r²SCAN gives trirutile V2WO6 (+1.5% uniaxial strain along [100]) a lattice constant c of 8.835 Å, a density of 6.676 g/cm³, a mean distance to the nearest neighbour of 1.939 Å, a shortest distance from O to its first shell of neighbours of 1.928 Å, a longest distance from O to its first shell of neighbours of 2.014 Å and a mean transverse strain of -0.591 %. As measured, unstrained V2WO6 (trirutile, P42/mnm) has a = 4.629, c = 8.912 Å (X-ray powder diffraction) and a density of 6.64 g/cm³ (powder, X-ray density).
GGA-PBEsol gives FePt2Ni (space group P4/mmm) (+1% uniaxial strain along [100]) a lattice constant c of 3.620 Å, a density of 15.85 g/cm³, a mean distance to the nearest neighbour of 2.623 Å, a shortest distance from Fe to its first shell of neighbours of 2.623 Å, a longest distance from Fe to its first shell of neighbours of 2.703 Å and a mean transverse strain of -0.359 %. As measured, unstrained FePt2Ni (ferronickelplatinum, P4/mmm) has a = 3.871, c = 3.635 Å and a density of 15.39 g/cm³ (calculated from X-ray cell).
r²SCAN gives K2PtF6 (potassium hexafluoroplatinate(IV)) (space group P-3m1) (remark: doubtful) a lattice constant c of 4.552 Å. Experiment gives it a = 5.76, c = 4.64 Å (trigonal).
r²SCAN gives LiGe2 (space group R-3m) (+3% uniaxial strain along [0001]) (remark: doubtful) a lattice constant c of 13.72 Å, a shortest distance from Li to its first shell of neighbours of 2.788 Å and a longest distance from Li to its first shell of neighbours of 2.883 Å.
HSE gives Ga5AsSb4 (space group I-4) (-0.75% biaxial strain in the (110) plane) a lattice constant c of 5.998 Å, a density of 5.542 g/cm³, a mean distance to the nearest neighbour of 2.554 Å, a shortest distance from Ga to its first shell of neighbours of 2.472 Å, a longest distance from Ga to its first shell of neighbours of 2.653 Å and a strain normal to the (110) plane of 0.472 %.
HSE predicts that LuY3La2O9 (space group P3m1) (-0.8% biaxial strain in the (10-10) plane) has a lattice constant c of 17.66 Å, a density of 6.712 g/cm³, a mean distance to the nearest neighbour of 2.303 Å, a shortest distance from O to its first shell of neighbours of 2.214 Å, a longest distance from O to its first shell of neighbours of 3.175 Å and a strain normal to the (10-10) plane of 1.165 %.
r²SCAN predicts that Mg2Sc2Li (space group I4/mmm) (+1% biaxial strain in the (100) plane) has a lattice constant c of 18.79 Å, a density of 2.147 g/cm³, a mean distance to the nearest neighbour of 3.017 Å, a shortest distance from Sc to its first shell of neighbours of 2.980 Å, a longest distance from Sc to its first shell of neighbours of 3.494 Å and a strain normal to the (100) plane of -0.967 %.
r²SCAN gives Al8PtCoMo2 (space group R3) (-4.5% biaxial strain in the (10-10) plane) a lattice constant c of 24.34 Å, a density of 6.577 g/cm³, a mean distance to the nearest neighbour of 2.518 Å, a shortest distance from Al to its first shell of neighbours of 2.427 Å, a longest distance from Al to its first shell of neighbours of 3.078 Å and a strain normal to the (10-10) plane of 4.548 %.